DFT results

Within r2SCAN+rVV10, the reaction Si-O + H2O → Si-OH + H-O of one molecule with one Si-O bond in amorphous Hf2Si2O5N2 (at one 1.59 Å bond picked as typical, with the attacked Si bonded to 3 O and 1 N, and the leaving O to 2 Si at an angle of 171° to the bond) (remark: not checked against measurements; a learned potential made the glass; other bonds change too; the search is unsure in glasses with a metal) is found to have a pre-reaction complex (PRC) formation energy from the free gas molecule and the empty glass host of -1.84 eV.

Within r2SCAN+rVV10, the reaction Zr-O + H2O → Zr-OH + H-O of one molecule with one Zr-O bond in ZrO₂ in non-crystalline form (one typical bond, r = 2.05 Å, θ(Zr–O–Zr) = 99°/125° to it, nearest neighbors of attacked Zr: 6 O, of leaving O: 3 Zr) (remark: not checked against measurements; a learned potential made the glass; other bonds change too; the search is unsure in glasses with a metal) is found to have a pre-reaction complex (PRC) formation energy from the free gas molecule and the empty glass host of 0.89 eV.